Simulation summary

Formula & Space group & System & Theory & Remark & Result \\
\hline
MgAgCl$_3$ & R$\bar{3}$, #148 & neutral vacancy on the Cl sublattice, pure-element reservoirs, 40-atom supercell & TM & doubtful: it includes the strain energy of another functional's geometry & energy of formation 3.55 eV \\
ordered Hf$_{0.25}$Zr$_{0.25}$Ti$_{0.5}$N & P4mm, #99 & (110) slab, thickness t = 4.4 Å & DFT (r2SCAN) & - & surface formation energy 1.52 J/m² \\
ordered Cd$_{0.2}$Hg$_{0.8}$S$_{0.4}$Se$_{0.6}$ & I$\bar{4}$m2, #119 & (100) slab, thickness t = 4.3 Å & DFT (PBEsol) & - & calculated min. direct gap 1.196 eV \\
ordered CdSe$_{0.5}$Te$_{0.5}$ & Pmn2$_1$, #31 & (100) slab, thickness t = 8.9 Å & DFT (r2SCAN) & - & surface formation energy 0.29 J/m² \\
ordered Zr$_6$IrTe$_{0.5}$Se$_{1.5}$ & P$\bar{6}$, #174 & - & SOGGA & doubtful: it includes the strain energy of another functional's geometry & ΔH$_f$ -0.84 eV atom⁻¹ \\
AuAl & Pnma, #62 & Zn replacing Al, 6.25% Zn substitution & DFT (LDA) & - & electronic DOS in a window of about ±0.4 eV centered on the Fermi energy 0.238 states/eV per atom \\
Se$_2$S & P2$_1$, #4 & neutral S on the Se site (site 1 of 2), 48-atom cell, S-rich growth conditions & HSE06+D3(BJ) & doubtful: it includes the strain energy of another functional's geometry & energy of formation -0.10 eV \\
W$_2$Ir$_9$Pd & P4/mmm, #123 & neutral vacancy on the Pd sublattice, supercell of 48 atoms & DFT (r2SCAN) & - & electronic DOS in a window of about ±0.4 eV centered on the Fermi energy 0.649 states/eV per atom \\
CsCl-type CoAl & - & Ni replacing Co, 1-in-16 replacement & MS-B86bl & doubtful: it includes the strain energy of another functional's geometry & substitution energy E$_{sub}$ 0.18 eV \\
AgCu$_3$Al$_6$ & P3m1, #156 & Pd replacing Cu (site 1 of 3), 1-in-12 replacement & optB88-vdW & doubtful: it includes the strain energy of another functional's geometry & substitution energy E$_{sub}$ -1.73 eV \\
andalusite-type Al$_2$GeO$_5$ & - & - & DFT (r2SCAN) & - & ΔH$_f$ -2.79 eV atom⁻¹ \\
molybdenum vanadium rhenium sulfide (Mo2VReS8) & Cm, monoclinic & Sb_{S} (site 6 of 8), 1 out of 16 & vdW-DF-cx & doubtful: it includes the strain energy of another functional's geometry & substitution energy E$_{sub}$ 0.89 eV \\